Calculated properties

Formula & Space group & Case & Method & Workfunction [eV] \\
\hline
HfTiCSi & Pmc21 & (010) surface, 14.4 Å film & DFT-r2SCAN & 4.05 \\
AlCuAg(100) surface & #44 & 9.1 Å film & optB86b-vdW & 4.47 \\
RuCoSi2 & P4/mmm & (110) surface, 4.1 Å film & optB88-vdW & 5.18 \\
AlIn₆(100) surface & #12 & 5.8 Å film & DFT-r2SCAN & 4.05 \\